First-principles data

Crystal, Space group, Theory, Magnetic moment [μB per atom]
KSbAsCl7, Ima2, r²SCAN+rVV10, 0.00
Cs2Ag3ZrF12, R-3m, r2SCAN, 0.06